{"formula": "monoclinic (P21/c) ZrO2 with La on 3.12% of the cation sites, Al on 3.12% of the cation sites and compensating vacancies on 1.56% of the O sites", "case": "stress-free, one quasi-random Zr30LaAlO63 cell", "xc": "LDA", "mean static permittivity (at fixed strain)": 19.9, "lowest principal static permittivity (at fixed strain)": 16.8, "middle principal static permittivity (at fixed strain)": 21.0, "highest principal static permittivity (at fixed strain)": 22.1}
{"formula": "gaseous P(OEt)3", "case": "name: triethoxyphosphine", "xc": "B2GP-PLYP-D3(BJ)//ωB97X-D3(BJ)", "remark": "not checked against measurements", "vertical ionization energy [eV]": 8.85, "adiabatic ionization energy [eV]": 7.71}
{"formula": "4H-SiC", "case": "As_Si–V_Si pair, 4H polytype, charge -2, spin 1/2, on the quasi-cubic site of Si and the quasi-cubic site of Si, about C1 symmetry, nucleus: As with 4 C at 1.81 to 1.96 Å, part of the defect, 4.87 Å from the atom with the most spin", "xc": "DD-PBE0 on HSE06 geometries", "remark": "the isotropic part lacks core polarization", "isotropic ⁷⁵As hyperfine coupling a [MHz]": 3.28, "axial ⁷⁵As hyperfine coupling b (A∥ = a + 2b) [MHz]": 0.73}
{"formula": "GaSb", "case": "Zn_Ga, charge state -1, free-carrier scattering neglected, defect concentration 1 × 10²⁰ cm⁻³", "xc": "HSE06 (partly with r²SCAN force constants) + T-matrix and Boltzmann transport", "remark": "the same calculation in r2SCAN missed its lab check on dopants that give free carriers; the defect's scattering is probably a little low", "reduction of the lattice thermal conductivity at 300 K [%]": 12, "added thermal resistivity at 300 K [m K/kW]": 3.2}
{"formula": "the transition state of the gas-phase ligand exchange WF6 + AlH3 → WHF5 + AlH2F", "case": "singlet path, step 2 of 2", "xc": "ωB97X-D3(BJ)", "W-F distance (bond that the reaction breaks) [Å]": 2.20, "W-F Mayer bond order (bond that the reaction breaks)": 0.35, "Al-H distance (bond that the reaction breaks) [Å]": 2.01, "Al-H Mayer bond order (bond that the reaction breaks)": 0.17, "W-H distance (bond that the reaction forms) [Å]": 1.74, "W-H Mayer bond order (bond that the reaction forms)": 0.76}
{"formula": "the gas-phase dissociation PtMe(cod)⁺ → PtMe⁺ + cod", "case": "cod: 1,5-cyclooctadiene", "xc": "ωB97M-V//ωB97X-D3(BJ)", "remark": "not checked against measurements; far from the other functionals; spin-contaminated; lacks the spin-orbit correction", "dissociation energy at 0 K [eV]": 5.02}
{"formula": "CH4 adsorbed on bare β-Ga2O3(010)", "case": "coverage 0.73 per nm², intact", "xc": "r²SCAN+rVV10", "remark": "the surface is metastable, as it has a lower form", "deformation energy of the surface [eV]": 0.06, "deformation energy of the adsorbate [eV]": 0.04, "interaction energy of the deformed adsorbate and surface [eV]": -0.48, "nonlocal dispersion term of the adsorption energy [eV]": -0.14, "zero-point energy change on adsorption [eV]": 0.04, "highest harmonic wavenumber of the adsorbate [cm-1]": 3141}
{"formula": "amorphous In-Ga mixed oxide with a molar In-to-Ga ratio of 1:1", "case": "O atom (bonded to 3 In at 2.06 to 2.19 Å), quenched, defect-free, sample ID 1", "xc": "r²SCAN with semicore states", "remark": "such values missed their lab check; a learned potential made the glass", "quadrupole coupling C_Q of ¹⁷O [MHz]": 4.77}